Calculated properties

According to DFT (r2SCAN), Ta on Ru's site at the top of the slip by [001] on (110) in RuAl (Pm-3m) (remark: this method probably overstates the magnetism) has a m_Ta at the fault-plane nearest site of 0.01 Bohr magnetons and a magnetic moment of the tantalum atom at a site remote from the fault plane of 0.00 Bohr magnetons.